Compound; Space group; Theory; Remark; Formation enthalpy [eV/atom]; lab value
Y2Au; Pnma; OFR2; doubtful: it includes the strain energy of another functional's geometry; -0.67; -
Ti5In4Ga; P4/mmm; PET-OMat-S (machine-learned potential); -; -0.22; -
Ir3Cu2; R-3m; MACE-MPA-0 (machine-learned potential); -; 0.08; -
Y4Ni3RuGa; Cm; GGA-PBEsol; -; -0.48; -
SrRuNiO6; P312; r²SCAN; -; -1.48; -
Ag3AuIn4Sn4; P-43m; GGA-PBEsol; -; -0.08; -
Y6C2PS3; C2/m; r²SCAN; -; -1.79; -
Y6AsSb5; C2/m; GGA-PBEsol; -; -1.26; -
Co4Ag4CuRu3; Cm; HSE; doubtful: it includes the strain energy of another functional's geometry; 0.31; -
YZrB4; P6/mmm; HSE; doubtful: it includes the strain energy of another functional's geometry; -0.88; -
Ru2GeSi; Fm-3m; GGA-PBEsol; -; -0.49; -
KBiSSe; R3m; PET-OMAD-S+D3(BJ) (machine-learned potential); -; -0.88; -
InBNP; Cm; vdW-DF2; doubtful: it includes the strain energy of another functional's geometry; 0.22; -
WZnAl2; I-4m2; r²SCAN+D3(BJ); -; -0.13; -
Co3NiPt4; P1; GGA-PBEsol; -; -0.06; -
KAlSeTe; I212121; GGA-PBEsol; -; -0.88; -
Sc5Sb2As2S; Imm2; GGA-PBEsol; -; -1.31; -
Sn2AsTe; R-3m; OFR2; doubtful: it includes the strain energy of another functional's geometry; -0.14; -
In6AlGa3P2As8; C2; MACE-MPA-0 (machine-learned potential); -; -0.28; -
Mn6CN2; P-31m; GGA-PBEsol; -; -0.32; -
CuAgCr2Sn2Se8; Imm2; r²SCAN; -; -0.55; -
SnSi; P63/mmc; GGA-PBEsol; -; 0.10; -
Hf2BN; Cmcm; PET-OMat-S (machine-learned potential); -; -1.28; -
SnCd3S4; I-42m; PET-OMAD-S (machine-learned potential); -; -0.49; -
Mg3Au2Zn; P4/mmm; OFR2; doubtful: it includes the strain energy of another functional's geometry; -0.41; -
Ti2V3Si4; P21/c; WC; doubtful: it includes the strain energy of another functional's geometry; -0.77; -
RbKMgH4; I4mm; HSE; -; -0.27; -
NpI3; P63/m; GGA-PBEsol; not the ground state; -0.97; NpI3 (Cmcm): formation enthalpy = -120 kcal/mol (298 K)
Cs4PtO4; C2/m; r²SCAN; -; -1.19; -
Ag3Cu; P4/nmm; LDA; doubtful: it includes the strain energy of another functional's geometry; 0.06; -
Fr5Cl2I3; C2/m; HSE; -; -1.79; -
Pb4SnSe4Te; R-3m; GGA-PBEsol; -; -0.48; -